Calculated properties

* MgZr2TiC (P4/mmm, tetragonal): r2SCAN meta-GGA ρ × λ (worst axis) 59.7 ×10⁻¹⁶ Ω m²
* Ca2PbSnTe4 (I4/mmm, tetragonal): r²SCAN+rVV10 shifted to the HSE06 gap theoretical blueshift of the absorption onset from the bandgap 0.14 eV, E_onset (direct absorption, α = 10/μm) 1.41 eV, direct-transition absorption coefficient α(589 nm) 71 per μm, η_max of an ideal 0.5 μm thick solar cell (direct transitions only) 22.0 %